DFT results

Task: estimate the MVS result for Sr3PbO4 (Pm-3m).
Answer: hole effective mass (harmonic mean over directions) 0.171 m_e

Task: estimate the r2SCAN+D3(BJ) result for an isolated sheet of MgAl<sub>2</sub>Se<sub>4</sub> (R-3m, no. 166) (layer number N = 1).
Answer: hole effective mass (harmonic mean over directions) 0.582 m_e

Task: estimate the rVV10 result for an isolated sheet of Mo<sub>2</sub>S<sub>2</sub>SeTe (C2/m, no. 12) (layer number N = 1) (remark: doubtful).
Answer: hole effective mass (harmonic mean over directions) 0.713 m_e

Q: What does r2SCAN+D3(BJ) give for a sheet of 2H-SnS2 (P-3m1) (2 layers)?
A: The hole effective mass (harmonic mean over directions) is 0.444 m_e.

Task: estimate the PBEsol result for Mg2Zn3SSe4 (Imm2).
Answer: hole effective mass (harmonic mean over directions) 0.415 m_e, VRH shear modulus G 22.31 GPa, E<sub>Hill</sub> 59.49 GPa, Hill-averaged Poisson ratio 0.333 and isotropic aggregate V<sub>P</sub> 4.577 km s⁻¹

Q: What does LDA give for Pb<sub>4</sub>GeTe<sub>5</sub> (I4, no. 79) (remark: doubtful)?
A: The hole effective mass (harmonic mean over directions) is 0.156 m_e.

Task: estimate the r2SCAN result for CsNa<sub>2</sub>Li<sub>3</sub>Bi<sub>2</sub> (P3m1, no. 156).
Answer: hole effective mass (harmonic mean over directions) 0.499 m_e, VRH shear modulus G 4.41 GPa, E<sub>Hill</sub> 11.99 GPa, elastic modulus C<sub>11</sub> 33.57 GPa, elastic modulus C<sub>12</sub> 14.20 GPa and elastic modulus C<sub>13</sub> 1.83 GPa

Q: What does r2SCAN+rVV10 give for an isolated sheet of TiCl<sub>2</sub> (R3m, no. 160) (2-layer slab)?
A: The hole effective mass (harmonic mean over directions) is 0.600 m_e.

Q: What does r2SCAN+D3(BJ) give for an isolated sheet of ReSeTe (P-1, no. 2) (layer number N = 1)?
A: The hole effective mass (harmonic mean over directions) is 0.726 m_e.

Task: estimate the r2SCAN result for SrCaCr<sub>2</sub>O<sub>8</sub> (I-4m2, no. 119) (remark: doubtful).
Answer: hole effective mass (harmonic mean over directions) 4.945 m_e

Task: estimate the WC result for Li4CuNBr2 (Immm) (remark: doubtful).
Answer: hole effective mass (harmonic mean over directions) 1.116 m_e

Q: What does HSE06 give for ordered KI<sub>0.5</sub>Br<sub>1.5</sub> (C2/m, no. 12) (remark: doubtful)?
A: The hole effective mass (harmonic mean over directions) is 2.498 m_e.